DFT results

Rb$_{2}$HgB$_{9}$Se$_{9}$ (P$\bar{1}$) by HSE06 → calculated E$_{g}$ 2.8 eV
NaLiPdO$_{2}$ (Imm2) by r²SCAN → calculated E$_{g}$ 1.6 eV
NaPb$_{2}$NpTe$_{4}$ (P2/m) by HSE06 → calculated E$_{g}$ 1.7 eV
EuSb2O4Cl (P4/mmm) by HSE06 → calculated E$_{g}$ 1.6 eV